* La3InS6 (space group R-3): DFT-r2SCAN high-frequency dielectric constant ε_∞ (r2SCAN) 5.74
* Cu2CdSnTe3S (space group Cm): DFT-r2SCAN high-frequency dielectric constant ε_∞ (r2SCAN) 13.40